First-principles data

Crystal & Space group & System & Functional & Remark & Result \\
\hline
Nb1 Te6 Zr2 & C2/m & - & HSE06+D3(BJ) & - & calculated band gap 0.00 eV \\
Ge2Si5C & Amm2 & O substituting for C, 1 in 4 & MS-B86bl & - & density of states N(E) averaged over approximately E_F ± 0.4 eV 0.149 states/eV per atom \\
F6 W1 Zn1 & R-3 & neutral V_W, 32-atom supercell & HSE06 hybrid DFT & - & density of states N(E) averaged over approximately E_F ± 0.4 eV 0.267 states/eV per atom \\
O1 Sc3 & R-3c & - & r²SCAN-L & - & density of states N(E) averaged over approximately E_F ± 0.2 eV 1.111 states/eV per atom \\
Hf1 Se2 Te2 Ti1 & Cm & - & rVV10 & - & density of states N(E) averaged over approximately E_F ± 0.2 eV 0.297 states/eV per atom \\
wüstite (iron(II) oxide) & - & - & rSCAN & - & net magnetic moment μ 2.00 Bohr magnetons per atom \\
Be1 P2 Rb4 & - & (11-20) slab, roughly 9 angstroms thick, using the ordered phase's crystallographic axes & HSEsol & - & calculated direct gap E_g,dir 0.827 eV \\
ZrGe & Pnma & Sb substituting for Ge, 1 in 16 & TM & doubtful: it includes the strain energy of another functional's geometry & energy of substitution 1.10 eV \\